[r2SCAN] LaZrSb (I4/mmm): largest atomic moment = 0.21 μB, magnetisation = 0.00 T, size of the spin polarisation at Fermi level = 0.0 %, lead of parallel spins over the best other order = -6 meV per magnetic atom
[r2SCAN] FeCoBe4 (F-43m, cubic): largest atomic moment = 2.78 μB, magnetisation = 0.95 T, size of the spin polarisation at Fermi level = 39 %, lead of parallel spins over the best other order = 71 meV per magnetic atom
[r2SCAN] SrBiRuO6 (P-31m, trigonal): largest atomic moment = 1.41 μB, magnetisation = 0.00 T, lead of parallel spins over the best other order = -270 meV per magnetic atom
[r2SCAN] Ba2EuAsO6 (Fm-3m, cubic): largest atomic moment = 5.92 μB, magnetisation = 0.49 T, lead of parallel spins over the best other order = 7 meV per magnetic atom
[r2SCAN] NaNpF6 (Fm-3m, cubic) (remark: the magnetic order is undecided): largest atomic moment = 1.77 μB, magnetisation = 0.14 T, lead of parallel spins over the best other order = 0.0 meV per magnetic atom
[r2SCAN+U] LiFe2AsO6 (Pmn21): largest atomic moment = 3.94 μB
[PBE] NiFeScO4 (Imma, orthorhombic): largest atomic moment = 3.44 μB, magnetisation = 0.45 T, lead of parallel spins over the best other order = -233 meV per magnetic atom
[r2SCAN] Co9P (C2/m, monoclinic): largest atomic moment = 2.01 μB, magnetisation = 1.65 T, size of the spin polarisation at Fermi level = 61 %, lead of parallel spins over the best other order = 35 meV per magnetic atom